Sn at the Σ5 (001) twist grain boundary in fcc Ir (1.35 solute atoms per nm²) was studied in PBEsol (remark: the same calculation in r2SCAN missed its lab check), where its segregation energy from its most stable site in bulk Ir (negative if bound) (most stable site) equals -0.93 eV.